{"formula": "the reaction CH3CH* → CH3* + CH* on Ir(111)", "xc": "RPBE//rev-vdW-DF2", "remark": "not checked against measurements", "reaction energy with each species adsorbed separately [eV]": -0.43}
{"formula": "β-Si3N4(0001) with 6.0 NH2 and 6.0 NH per nm²", "case": "etch step (*N)ZrF3 + HF(g) → *NH + ZrF4(g) (HF breaking the last Zr-N back bond; once the site has reacted with 2 HF; Zr in place of the reacting Si atom; the site also has a dative bond to *NH2), 1.50 nm² cell", "xc": "HSE06-D3(BJ)//r2SCAN+rVV10", "remark": "not checked against measurements", "E_rxn (non-interacting products minus non-interacting reactants) [eV]": 0.51, "final-state energy relative to the separated reactants (products still adsorbed) [eV]": -1.41, "energy required to desorb the volatile reaction product [eV]": 1.92}
{"formula": "the reaction CH3I* → CH3* + I* on Si-terminated tetragonal MoSi2(112)", "xc": "optB88-vdW//rev-vdW-DF2", "remark": "not checked against measurements", "reaction energy with each species adsorbed separately [eV]": -2.12}
{"formula": "bare W(110) slab", "case": "reaction Mo(cht)(CO)3 → C10H7MoO3* + H* (by C-H scission; Mo(cht)(CO)3 = tricarbonyl(cycloheptatriene)molybdenum) at a full inhibitor layer of acetylacetone (enol) (bound by Hacac → C5H7O2* + ½ H2; 2.7 per nm²), 1.48 nm² cell", "xc": "r2SCAN+rVV10", "remark": "not checked against measurements; a product has no bond to the surface, and might desorb", "reaction energy from the separated reactants to the adsorbed products [eV]": -0.37}
{"formula": "CH2C* → CH2* + C* on Ru/Si-terminated RuSi(110) (CsCl structure)", "xc": "RPBE//rev-vdW-DF2", "remark": "not checked against measurements", "reaction energy with each species adsorbed separately [eV]": 1.60}
{"formula": "O loss from RhO(acac)* to give Rh(acac)* and O* on Rh(211)", "case": "acac: acetylacetonate", "xc": "rev-vdW-DF2", "remark": "this method puts whole depositions too far uphill", "reaction energy with each species adsorbed separately [eV]": -0.03}
{"formula": "Ti(0001) at a terrace loading of 0.8 Cl/nm²", "case": "etch step *TiCl + *Cl → TiCl2(g) (the Ti is an adatom, and takes Cl from the terrace), 1.19 nm² cell", "xc": "r2SCAN+rVV10", "remark": "not checked against measurements; r2SCAN+rVV10's magnetism here may be an artefact", "reaction energy with the products still adsorbed [eV]": 0.13, "ΔE_rxn with the product adsorbed in its lowest-energy form found [eV]": 0.07}
{"formula": "reaction Mo((CH3)3CN)(NH2)* → Mo((CH3)3CNH)(NH)* on Mo/N-terminated β-Mo2N(001)", "xc": "RPBE//rev-vdW-DF2", "remark": "this method puts whole depositions too far uphill; the program warned about an electronic state", "reaction energy with each species adsorbed separately [eV]": 0.43}
{"formula": "*Al(CH3)2Cl → *Al(CH3)2 + *Cl over Cu(111)", "xc": "RPBE//rev-vdW-DF2", "remark": "this method puts whole depositions too far uphill", "reaction energy with each species adsorbed separately [eV]": 0.23}
{"formula": "reaction TiN* → Ti* + N* on N/Ti-terminated TiN(100)", "xc": "rev-vdW-DF2", "remark": "this method puts whole depositions too far uphill", "reaction energy with each species adsorbed separately [eV]": 2.90}
{"formula": "*Si3H8 + *I → *SiH3SiH2SiH2 + *HI over Si-terminated TiSi(210) (cell axes b < c < a)", "xc": "r2SCAN+rVV10//rev-vdW-DF2", "remark": "not checked against measurements; an adsorbate has partly split", "reaction energy with each species adsorbed separately [eV]": 0.83}
{"formula": "reaction Ru(cymene)* + O* → Ru(cyclo[C(CH(CH3)2)CHCHC(CH2)CHCH])* + OH* on Ru(0001)", "case": "cymene: p-cymene", "xc": "RPBE//rev-vdW-DF2", "remark": "this method puts whole depositions too far uphill", "reaction energy with each species adsorbed separately [eV]": 1.28}
{"formula": "reaction CH3CH(CH2)NC* + O* → CH3C(CH2)NC* + OH* on the Ni(111) surface", "xc": "rev-vdW-DF2", "remark": "not checked against measurements", "reaction energy with each species adsorbed separately [eV]": -0.08}
{"formula": "otherwise clean silicon (001)-(2×1) surface", "case": "reaction AsH* → As* + H* (decomposition of an adsorbed fragment; the group's H moves to a surface Si atom that is three or more bonds from its site) bridging neighbouring atoms of two dimers in one row (Si and Si), 2.36 nm² cell", "xc": "RPBE//r2SCAN+rVV10", "remark": "not checked against measurements; the path was followed in a higher electronic state; the reference surface relaxed to a lower form", "energy of the products relative to the reactants [eV]": -0.63}
{"formula": "*CH3CHCH2 → *CH3CCH2 + *H over Mo(110)", "xc": "RPBE//rev-vdW-DF2", "remark": "not checked against measurements", "reaction energy with each species adsorbed separately [eV]": -0.40}
{"formula": "H-covered Ge(111)", "case": "reaction SiH3(g) + H* → SiH4(g) (abstraction by a radical) at a surface Ge atom, 1.25 nm² cell", "xc": "HSE06-D3(BJ)//r2SCAN+rVV10 with a ωB97M-V cluster correction", "remark": "not checked against measurements", "reaction energy with both reactants and products at infinite separation [eV]": -0.94}
{"formula": "amorphous WO3 with 4.1 OH/nm² (model of the native oxide on W)", "case": "reaction O-H* + HfCp(OMe)3 → O-Hf(C5H5)(OMe)2* + MeOH (HfCp(OMe)3 = (cyclopentadienyl)trimethoxohafnium), 1.46 nm² cell", "xc": "ωB97M-V//r2SCAN+rVV10", "remark": "not checked against measurements; one patch of a glass that a learned potential made", "reaction energy from the separated reactants to the adsorbed products [eV]": -1.91, "reaction energy to the fully separated products, referenced to the separated reactants [eV]": -1.80, "energy cost of desorbing the volatile by-product [eV]": 0.11}
{"formula": "amorphous SiO2 film surface with an areal OH density of 4.1/nm²", "case": "reaction O-H* + Ru(tmm)(CO)3 → O-Ru(CO)3(tmm·H)* (Ru(tmm)(CO)3 = tricarbonyl(trimethylenemethane)ruthenium) at a full inhibitor layer of (dimethylamino)trimethylsilane (bound by SiMe3(NMe2) + H* → SiC3H9* + C2H7N; 2.8 per nm²), 1.45 nm² cell", "xc": "HSE06-D3(BJ)//r2SCAN+rVV10", "remark": "not checked against measurements; one patch of a glass that a learned potential made; the slab has a lower form", "reaction energy from the separated reactants to the adsorbed products [eV]": 1.69}
{"formula": "otherwise uncovered Si(001)-2×1 surface, one Ge atom buried just below the reacting site", "case": "reaction SiH2Cl* → SiH2* + Cl* (decomposition of an adsorbed fragment; the group's Cl moves to a surface Si atom that is three or more bonds from its site, and its Si atom bonds to a surface Si atom that is two bonds from its site) at the two atoms of one dimer (Si-SiH2Cl and Si-Cl), 2.36 nm² cell", "xc": "rev-vdW-DF2//r2SCAN+rVV10", "remark": "not checked against measurements", "ΔE to the best-site product found [eV]": -0.80}
{"formula": "reaction Al(EtCp)I* → AlI* + (EtCp)* on Al/Ir-terminated IrAl(110)", "xc": "rev-vdW-DF2", "remark": "this method puts whole depositions too far uphill", "reaction energy with each species adsorbed separately [eV]": 0.10}
{"formula": "the reaction H2O* → OH* + H* on Ni/Si-terminated NiSi(111)", "xc": "rev-vdW-DF2", "remark": "not checked against measurements", "reaction energy with each species adsorbed separately [eV]": -1.40}
{"formula": "reaction CuCl* → Cu* + Cl* on Al-terminated θ-CuAl2(001) precovered with 15.7 Al per nm²", "case": "1.46 nm² cell", "xc": "rev-vdW-DF2", "remark": "this method puts whole depositions too far uphill; the surface itself rearranges; an adsorbed state may be short-lived; it may split as it lands", "reaction energy with each species adsorbed separately [eV]": -0.43}
{"formula": "the reaction Al(N(CH3)2)2Br* → Al(N(CH3)2)2* + Br* on Al-terminated γ-TiAl(110)", "xc": "optB88-vdW//rev-vdW-DF2", "remark": "this method puts whole depositions too far uphill", "reaction energy with each species adsorbed separately [eV]": 0.28}
{"formula": "H atom transfer from adsorbed CH3CH(CH3)CH3 to the Al-terminated RuAl(100) surface, leaving CH3C(CH3)CH3*", "xc": "optB88-vdW//rev-vdW-DF2", "remark": "not checked against measurements", "reaction energy with each species adsorbed separately [eV]": 0.06}